{"formula": "carbon", "sg": "Fd-3m", "case": "substitutional germanium adjacent to a vacancy, charge +1, spin 1/2, about C2h symmetry, nucleus: C with 4 C at 1.53 to 1.55 Å, 2.44 Å from the atom with the most spin, mean of 4 alike", "xc": "r2SCAN on HSE06 geometries", "remark": "in a test radical the isotropic part was over 25% off the all-electron value", "isotropic ¹³C hyperfine coupling constant [MHz]": 9.71, "¹³C anisotropic hyperfine parameter b (A∥ = a + 2b) [MHz]": 2.77}
{"formula": "4H-SiC", "sg": "P63mc", "case": "Al on Si's site next to Be on Si's site, 4H polytype, charge 0, spin 1/2, on the hexagonal site of Si and the quasi-cubic site of Si, about Cs symmetry, nucleus: C with 3 Si at 1.86 to 1.87 Å and 1 Be at 2.10 Å, with the most spin, mean of 2 alike", "xc": "PBEsol on HSE06 geometries", "remark": "the ground state is unsure; a mean over unlike nuclei or directions; may be spin-contaminated", "isotropic ¹³C hyperfine coupling constant [MHz]": 24.0, "¹³C anisotropic hyperfine parameter b (A∥ = a + 2b) [MHz]": 19.2, "Voronoi spin population of the atom [electrons]": 0.206}